Calculated properties

Q: What does PBE+D3(BJ) give for Hg3S2Se (space group C2)?
A: The hole mass (harmonic mean over directions) is 1.710 m_e, the shear modulus (Hill average) is 14.18 GPa, the Young's modulus (Hill average) is 35.67 GPa, the Poisson's ratio (Hill average) is 0.258 and the longitudinal speed of sound in a polycrystal is 2.275 km/s.

Task: estimate the r2SCAN+rVV10 result for BaSr₂Sn₃O₉ (space group P4/mmm) (fixed BaSr₂Ti₃O₉ cell) (remark: doubtful).
Answer: hole mass (harmonic mean over directions) 1.054 m_e

Task: estimate the DFT (PBE) result for ordered Sn₀.₇₅Si₀.₂₅O₂ (space group Pmmm) (-1% (010) biaxial strain).
Answer: hole mass (harmonic mean over directions) 1.782 m_e, energy relative to the unstrained cell 3.539 meV/atom and mean in-plane stress, positive in tension -5.022 GPa

Q: What does GLLB-SC give for ZrGeO₄ (zirconium orthogermanate) (space group P4̄m2) (pressure: 3 GPa) (remark: doubtful)?
A: The hole mass (harmonic mean over directions) is 2.017 m_e.

Task: estimate the r2SCAN meta-GGA result for tetragonal zirconium oxide sulfide.
Answer: hole mass (harmonic mean over directions) 0.491 m_e

Task: estimate the r2SCAN+rVV10 result for ZnSnO₂ (space group P4mm) (remark: doubtful).
Answer: hole mass (harmonic mean over directions) 1.438 m_e

Task: estimate the MS2 result for Sc2AlN3 (space group Immm) (+0.5% biaxial strain in the (001) plane).
Answer: hole mass (harmonic mean over directions) 0.415 m_e, energy relative to the unstrained cell 0.758 meV/atom and mean in-plane stress, positive in tension 2.551 GPa

Q: What does DFT-LDA give for Sr2ZrSnO6 (space group P4/m) (+1% biaxial strain in the (110) plane)?
A: The hole mass (harmonic mean over directions) is 1.132 m_e.